First-principles data

Mg2Ni3O8 (C2/m) (element: Ni) was studied in PBEsol+U+V, where its average U value from linear response theory equals 9.90 eV, its mean linear-response V (metal–ligand) equals 1.35 eV and its d-orbital contribution to the valence band maximum from PBEsol+U+V equals 4 %.

Zn3MgSe4 (I-42m, No. 121) was studied in HSE06 with spin-orbit coupling where it matters, at 300 K, where its valence-band DOS effective mass md* from HSE06 equals 1.19 m_0.

orthorhombic La2CoO4 (Cmce) was studied in r2SCAN, where its D_calc equals 6.90 g/cc, its decomposition energy (negative if stable) equals 28 meV atom⁻¹ and its cohesive energy of the solid equals 6.37 eV/atom.

Within r2SCAN, Sc2GeTe4 (R-3m, No. 166) is found to have a bulk modulus K of 25 GPa.

In4SnS4 (Pa-3) was studied in r2SCAN, where its vertical energy gap from the conduction band edge to the next band up equals 0.93 eV, its minimum splitting between the top two valence bands near the VBM equals 0.00 eV, its mh* along the lightest direction equals 1.58 m_0, its highest hole effective mass in any crystal direction equals 1.58 m_0, its energy separation between the VBM and the opposite-spin valence band edge equals 0.00 eV and its energy separation between the highest and second-highest valence bands at the VBM k-point equals 0.00 eV.

Within r2SCAN, a (-111)-oriented surface of Ga7BiAg8O16 (P1, No. 1) (remark: perhaps lowered by a distortion) is found to have a specific surface energy of 0.80 J/m2.

Ag4CaSr3 (Pm, No. 6) was studied in r2SCAN, where its calculated band gap Eg equals 0.00 eV.

Sc16SnGe15O56 (R-3m) was studied in HSE06, where its calculated band gap Eg equals 5.53 eV.